When GaN in the flat-layer P6_3/mmc-type hexagonal structure (planarity imposed), 2.08% of cation sites occupied by B (zero stress, one Ga47BN48 special quasirandom structure (SQS)) is calculated with r2SCAN+rVV10, the mean q_B(Ga) is 1.70 e, the mean q_B(B) is 2.26 e and the mean q_B(N) is -1.72 e.
When the reaction Al(CH3)* + H* → Al* + CH4* on Al/Ir-terminated IrAl(110) is calculated with harmonic transition-state theory on rev-vdW-DF2 (remark: this method missed its lab check on barriers), the log10 of the forward reaction rate per site in s⁻¹ at unit coverages and 200 °C is -8.8, the log10 of the forward reaction rate per site in s⁻¹ at unit coverages and 300 °C is -5.2, the log10 of the forward reaction rate per site in s⁻¹ at unit coverages and 400 °C is -2.7 and the base-10 logarithm of the per-site reverse rate constant in s⁻¹ at 300 °C and unit coverages is 2.6.
When the reaction RhCp(CO)* → Rh(CO)* + (Cp)* on Rh(111) is calculated with optB88-vdW//rev-vdW-DF2 (remark: the same calculation in rev-vdW-DF2 missed its lab check; DFT didn't follow the whole path), the intrinsic activation energy of the surface step, from the adsorbed reactant is 0.61 eV.
When a Zn atom (neighbours O at 1.91 and 1.96 Å; H at 1.55 Å; nearest metal Zn at 3.03 Å; 1.55 Å from the defect) at interstitial H (charge -1; as H on metal; nearest metals Zn at 1.6 Å, Ga at 2.4 Å, Ga at 2.6 Å, Zn at 3.3 Å and Zn at 3.4 Å) in amorphous InGaZnO4 (cooled at 270 K/ps) is calculated with LAK on r2SCAN geometries (remark: such values missed their lab check; a learned potential made the glass; usually not the lowest form at this charge; includes a lasting rearrangement of the glass), the ⁶⁷Zn quadrupolar coupling constant C_Q is 49.3 MHz and the EFG tensor asymmetry is 0.65.